[LDA] tetragonal NiCu4 (space group I4/m) (remark: doubtful: it includes the strain energy of another functional's geometry): formation energy = 0.01 eV per atom
[PBEsol0] CsTiO6I (space group P312), -2% biaxial strain in the (0001) plane: computed smallest direct gap = 4.629 eV
[HSE06] La2Au (space group Fm-3m): computed band gap = 0.00 eV
[HSEsol] rhombohedral CaSb2HfO6 (space group R3): computed band gap = 4.38 eV